We ran CAM-B3LYP on wurtsalt ZnZrN2 (at 10 GPa) and found that its computed band gap is 6.2 eV.
We ran PBEsol on Ba2IrNiO6 (space group #225) (+3% biaxial strain in the (001) plane) and found that its computed band gap is 0.0 eV.
When In2Si2TeS5 (space group #8) is calculated with HSE06+D3(BJ), the computed band gap is 1.9 eV.
We ran HISS on TaNbNi (space group Ima2) and found that its computed band gap is 0.0 eV.
We ran HSE06 on Hf2ZrTiN4 (space group Pmmm) and found that its computed band gap is 0.0 eV.
When Cd2GeSiAs4 (space group I-4) is calculated with PBE0, the computed band gap is 1.5 eV.
We ran PBEsol+U on yttrium orthovanadate (space group #141) (-4.5% biaxial strain in the (001) plane, other dimensions held) and found that its computed band gap is 3.1 eV. When unstrained YVO4 (I41/amd) is measured, the band gap is 3.8 eV.
We ran HSE06 on Rb2HgSe (space group #225) and found that its computed band gap is 2.7 eV.
When NiAlGe (space group #216) (at 12 GPa) is calculated with HSE06, the computed band gap is 0.0 eV.
When HfTaTiSi6 (space group #3) is calculated with HSE06, the computed band gap is 0.0 eV.
We ran r2SCANh on Ba3ZnN2O (space group P4/mmm) and found that its computed band gap is 1.2 eV.
We ran HSE06 on Ga3Al2As5 (space group #44) and found that its computed band gap is 1.9 eV. Experiment gives Al0.40Ga0.60As (alloy, F-43m) a band gap of 1.92 eV (film, 296 K, band-edge photoluminescence peak energy, composition by AES).